First-principles data

According to r²SCAN, NSc₂Zn in Cmcm has a length of lattice vector a of 3.191 angstrom, a length of lattice vector b of 17.05 angstrom, a c of 4.459 angstrom, a density of 4.637 g/cc, a mean NN distance of 2.320 angstrom and a mean nearest-neighbour (NN) distance of scandium for a coordination number of 2 of 2.231 angstrom.
At the r²SCAN level, a gallium-for-indium substitution (GaIn) in InN₂Zr₄ in Cmcm (1 out of 4) shows a length of lattice vector a of 3.423 angstrom, a length of lattice vector b of 11.35 angstrom, a c of 11.77 angstrom, an average distance from the impurity site to the 6 nearest atoms of 2.808 angstrom and a per-atom volume change ΔV/V0 of -1.326 %.
At the r²SCAN level, a selenium-for-nitrogen substitution (SeN) (site 1 of 6) in HfN₆TiZr₄ in P3m1 (1 out of 18) shows a length of lattice vector a of 3.245 angstrom, a c of 15.82 angstrom, an average distance from the impurity site to the 6 nearest atoms of 2.550 angstrom and a per-atom volume change ΔV/V0 of 3.889 %.
At the PBEsol level, a zinc-for-cobalt substitution (ZnCo) in D019 Co₃W in P6₃/mmc (1 out of 18) shows a length of lattice vector a of 5.068 angstrom, a c of 4.061 angstrom, an average distance from the impurity site to the 12 nearest atoms of 2.543 angstrom and a per-atom volume change ΔV/V0 of 1.025 %.
According to r²SCAN, a lead-for-indium substitution (PbIn) (site 3 of 5) in Ga₂In₅P₇ in P1 (1 out of 10) has a length of lattice vector a of 4.095 angstrom, a length of lattice vector b of 7.081 angstrom, a c of 12.41 angstrom, an average distance from the impurity site to the 4 nearest atoms of 2.698 angstrom and a per-atom volume change ΔV/V0 of 1.788 %.
At the HSE06 level, a vanadium-for-titanium substitution in tetragonal lead titanate (with 12.5% vanadium) shows a length of lattice vector a of 3.801 angstrom, a c of 4.720 angstrom, an average distance from the impurity site to the 5 nearest atoms of 1.902 angstrom and a per-atom volume change ΔV/V0 of 0.478 %.
At the HSE06 level, a niobium-for-silicon substitution (NbSi) in low cristobalite (silica) (with 6.25% niobium) shows a length of lattice vector a of 5.148 angstrom, a c of 7.085 angstrom, an average distance from the impurity site to the 4 nearest atoms of 1.910 angstrom and a per-atom volume change ΔV/V0 of 3.472 %.
According to HSE06, CdS₅SeZn₅ in Cm has a length of lattice vector a of 6.783 angstrom, a length of lattice vector b of 3.916 angstrom and a c of 19.44 angstrom.
According to HSE06, LiInP₂O₇ (lithium indium diphosphate) in P2₁ has a length of lattice vector a of 4.954 angstrom, a length of lattice vector b of 8.508 angstrom and a c of 7.088 angstrom.
At the PBEsol level, an erbium-for-strontium substitution (ErSr) in rock-salt strontium oxide (with 25% erbium) shows a length of lattice vector a of 5.046 angstrom, an average distance from the impurity site to the 6 nearest atoms of 2.523 angstrom and a per-atom volume change ΔV/V0 of -5.051 %.
According to r²SCAN, Au substituting for Pt in Ru4Pt in P63/mmc (16.7% Au) has a length of lattice vector a of 2.721 angstrom, a c of 21.74 angstrom, an average distance from the impurity site to the 12 nearest atoms of 2.767 angstrom and a per-atom volume change ΔV/V0 of 0.532 %.
According to r²SCAN, As₄MoP₄Ta₃ in Cm has a length of lattice vector a of 9.070 angstrom, a length of lattice vector b of 3.363 angstrom and a c of 13.29 angstrom.
According to r²SCAN, Pb substituting for Nb (5-fold site) in Ba2Nb5O9 in P4/mmm (1 in 10) has a length of lattice vector a of 4.262 angstrom, a c of 12.42 angstrom, an average distance from the impurity site to the 5 nearest atoms of 2.335 angstrom and a per-atom volume change ΔV/V0 of 5.479 %.
According to r²SCAN, BiScSe in P4/nmm has a length of lattice vector a of 4.205 angstrom, a c of 8.492 angstrom, a density of 7.362 g/cc, a mean NN distance of 2.775 angstrom and a mean nearest-neighbour (NN) distance of selenium for a coordination number of 5 of 2.959 angstrom.
At the r²SCAN level, CoFeNi₄S₈ in I4̄m2 shows a length of lattice vector a of 6.597 angstrom and a c of 9.329 angstrom.
According to r²SCAN, a scandium-for-hafnium substitution (ScHf) in HfPTi in P31m (1 out of 9) has a length of lattice vector a of 6.771 angstrom, a c of 3.633 angstrom, an average distance from the impurity site to the 11 nearest atoms of 2.883 angstrom and a per-atom volume change ΔV/V0 of 0.255 %.
According to r2SCAN+rVV10, Pd substituting for Pt in PtN2O2 in R-3m (1 in 7) has a length of lattice vector a of 3.126 angstrom, an average distance from the impurity site to the 6 nearest atoms of 2.028 angstrom and a per-atom volume change ΔV/V0 of -0.151 %.
At the r²SCAN level, Co₄PdSe₈ in I4̄m2 shows a length of lattice vector a of 7.047 angstrom and a c of 9.987 angstrom.
At the PBEsol level, a (010) film of Li₂PbO₃ (lithium metaplumbate) (ca. 14 Å thick) shows a length of lattice vector a of 5.396 angstrom, a length of lattice vector b of 6.190 angstrom, a mean NN distance of 2.053 angstrom and a thickness t measured between outermost atomic centres of 12.42 angstrom.
At the r²SCAN level, a gold-for-copper substitution (AuCu) (next to 4 Ag and 8 Al) in AgAl₁₂Cu₃ in Fmmm (1 out of 6) shows a length of lattice vector a of 5.614 angstrom, a length of lattice vector b of 5.616 angstrom, a c of 30.92 angstrom, an average distance from the impurity site to the 12 nearest atoms of 2.794 angstrom and a per-atom volume change ΔV/V0 of 1.425 %.
At the r²SCAN level, a rhodium-for-germanium substitution (RhGe) in chalcopyrite magnesium germanium phosphide (1 out of 8) shows a length of lattice vector a of 5.758 angstrom, a c of 10.56 angstrom, an average distance from the impurity site to the 4 nearest atoms of 2.265 angstrom and a per-atom volume change ΔV/V0 of -0.461 %.
According to r²SCAN, CuPb₂ in Fm3̄m has a length of lattice vector a of 6.703 angstrom, a density of 10.54 g/cc, a mean NN distance of 2.902 angstrom and a mean nearest-neighbour (NN) distance of lead for a coordination number of 4 of 2.902 angstrom.
According to PBEsol, AlC₂Cr₄In in P6̄m2 has a length of lattice vector a of 2.873 angstrom, a c of 12.84 angstrom, a density of 6.766 g/cc, a mean NN distance of 2.148 angstrom and a minimum distance between any two atoms of 1.947 angstrom.
At the HSE06 level, a selenium-for-zinc substitution (SeZn) in zinc silicate phase II (1 out of 12) shows a length of lattice vector a of 7.118 angstrom, a c of 6.483 angstrom and a per-atom volume change ΔV/V0 of 2.671 %.
According to r²SCAN, HfTiGe in P4/nmm has a length of lattice vector a of 3.797 angstrom and a c of 7.346 angstrom.
According to r²SCAN, a strontium-for-lutetium substitution (SrLu) in Ba₂LuO₆W in Fm3̄m (1 out of 4) has a length of lattice vector a of 8.392 angstrom, an average distance from the impurity site to the 6 nearest atoms of 2.340 angstrom and a per-atom volume change ΔV/V0 of 2.451 %.
At the r²SCAN level, As₄Ga₆NSb in Cm shows a length of lattice vector a of 14.71 angstrom, a length of lattice vector b of 3.909 angstrom and a c of 9.325 angstrom.
According to r²SCAN, In2AlPAs2 in P1 has a length of lattice vector a of 4.166 angstrom, a length of lattice vector b of 7.212 angstrom and a c of 11.01 angstrom.
According to r²SCAN, Al₅Cu₇Zr in Cm has a length of lattice vector a of 9.816 angstrom, a length of lattice vector b of 8.465 angstrom and a c of 4.887 angstrom.
According to r²SCAN, a strontium-for-rubidium substitution (SrRb) (16-fold site) in Au₂ORb₄ in P1̄ (1 out of 20) has a length of lattice vector a of 4.400 angstrom, a length of lattice vector b of 6.803 angstrom, a c of 8.653 angstrom, an average distance from the dopant site to its nearest neighbor of 2.240 angstrom and a per-atom volume change ΔV/V0 of -0.547 %.
According to r2SCAN+D3(BJ), a sulfur-for-bromine substitution (SBr) in BrISc in P2₁/m (1 out of 8) has a length of lattice vector a of 6.725 angstrom, a length of lattice vector b of 3.892 angstrom, a c of 6.841 angstrom, an average distance from the impurity site to the 3 nearest atoms of 2.479 angstrom and a per-atom volume change ΔV/V0 of -0.126 %.
At the PBEsol level, AlCoTi₂ in Cm shows a length of lattice vector a of 4.931 angstrom, a length of lattice vector b of 2.846 angstrom and a c of 8.466 angstrom.